Crystal	Space group	Case	Functional	Result
AlMoRh2(110) surface	P4/mmm	9.9 Å film	vdW-DF-cx	work function φ 4.76 eV
MoW3Au8	Imm2	-	EAM (force field)	Voigt–Reuss–Hill shear modulus 31.30 GPa; Hill Young's modulus EH 88.36 GPa; maximum phonon frequency at Γ (simulation cell) 154.1 1/cm; ΔH_mix relative to MoAu2 (Cmcm) and WAu2 (Cmcm) 1.550 meV atom⁻¹; Hill-averaged Poisson ratio 0.411; polycrystalline P-wave velocity 3.444 km/s